We ran PBEsol ΔSCF on HSE06 geometries on an added S atom (bonded to 3 O at 1.50 to 1.51 Å and 1 In at 2.68 Å; 2.2 Å into the amorphous HfO2 from the interface) at an O vacancy with added S (charge +6; 2.2 Å into the amorphous HfO2 from the interface) in a stack of amorphous HfO₂ film on amorphous In₂O₃ (remark: atoms' shifts narrowly missed their lab check; one small model of the interface; includes a wider rearrangement of the stack) and found that its S 2p3/2 photoelectron binding energy E_b (from the a-In₂O₃ valence-band top, scale anchored to one experimental line) is 166.65 eV.